Task: estimate the r²SCAN+rVV10 result for one Kr atom in a-Sc$_{2}$O$_{3}$ (guest stationary in the most stable position of one cell, its centre 0.6 Å from the nearest atom of the empty glass, nearest guest–host pair Kr–Sc at 2.86 Å) (remark: a learned potential made the glass; bonds of the glass change).
Answer: net atomic charge on Kr (Bader) -0.02 e, maximum host-atom displacement 3.10 Å, distortion energy of the glass matrix 1.04 eV and residual strain energy after gas removal 0.91 eV

Task: estimate the PBEsol ΔSCF on r²SCAN geometries result for a Zr monovacancy complexed with H at an interstitial site in ZrSiO$_{4}$ (space group I4$_{1}$/amd) (charge -1, atom: O with 1 O at 1.49 Å, 1 Si at 1.71 Å and 1 Zr at 2.39 Å, 2.3 Å from the defect) (remark: such values missed their lab check; less sure, as charge may have moved towards the hole).
Answer: ΔBE(O 1s) vs. defect-free bulk 1.96 eV

Task: estimate the r²SCAN result for a Zn atom (bonded to 4 O; to 5 O without the defect; 3.26 Å from the defect) at interstitial H (charge +1; as a hydroxyl; nearest metals Zn at 2.3 Å, Zn at 2.5 Å, Zn at 2.5 Å, In at 2.6 Å and Zn at 2.7 Å) in a-In-Zn-O (cation ratio In:Zn = 1:2) (remark: not checked against measurements; a learned potential made the glass; without the cell's charged background, about 0.2 eV higher per unit of positive charge; with the core hole its sign may differ).
Answer: initial-state ΔBE(Zn 1s) vs. the Zn mean in the defect-free film -0.36 eV and Zn 1s binding energy shift in the initial-state approximation, relative to the same atom without the defect -0.09 eV

Q: What does harmonic transition-state theory on optB88-vdW//rev-vdW-DF2 give for cyclo[CCHCHCHCH] ligand loss from Ni(cyclo[CCHCHCHCH])(CH$_{2}$CHCH$_{2}$)* to give Ni(CH$_{2}$CHCH$_{2}$)* and cyclo[CCHCHCHCH]* on Al/Ni-terminated NiAl(110) (remark: the same calculation in rev-vdW-DF2 missed its lab check on barriers; an adsorbate's ring lies on the surface, and has nearly left its metal)?
A: The log10 of the rate constant of the forward reaction in s⁻¹ at 200 °C is 7.2, the log10 of the rate constant of the forward reaction in s⁻¹ at 300 °C is 8.3 and the log10 of the rate constant of the forward reaction in s⁻¹ at 400 °C is 9.1.

Task: estimate the rev-vdW-DF2 result for the reaction Ta(CH3O)(NH2)* → Ta(CH3OH)(NH)* on N-terminated ε-TaN(10-11).
Answer: transition-state N–H bond length for the bond being broken 1.51 Å, d$_{TS}$(O-H), forming bond 1.11 Å, magnitude of the TS imaginary frequency with the slab atoms held fixed 672 cm⁻¹, net adsorbate charge at the transition state from Bader analysis 0.50 e and ZPE difference between transition state and initial state -0.13 eV

Q: What does HSE06+D3(BJ)//r²SCAN+rVV10 give for Pt_4 cluster on the hydroxylated ($\bar{1}$11) surface of monoclinic HfO$_{2}$ with 2.3 nm⁻² terminal OH and 2.3 nm⁻² bridging OH (without surface reaction) (remark: the same calculation in r2SCAN+rVV10 missed its lab check)?
A: The heaped or upright form energy, taken relative to the flat-lying form is -0.73 eV.

Task: estimate the LAK on r²SCAN geometries result for an In atom (bonded to 5 O and 1 H; to 6 O without the defect; 2.05 Å from the defect) at interstitial H (charge -1; as H on metal; nearest metals In at 1.8 Å, In at 2.0 Å, In at 2.1 Å, Ga at 3.2 Å and In at 3.5 Å) in a-In-Ga-O (cation ratio In:Ga = 2:1) (remark: such values missed their lab check, which had only other elements; a learned potential made the glass; usually not the lowest form at this charge).
Answer: quadrupole coupling constant C_Q of ¹¹⁵In 315 MHz

Task: estimate the r²SCAN result for a substitutional C impurity at the O site complexed with a substitutional C impurity at the O site in sapphire (Al$_{2}$O$_{3}$) (ground-state structure at each charge state q) (remark: not checked against measurements).
Answer: V$_{rel}$ (q = 0) 8.9 Å^3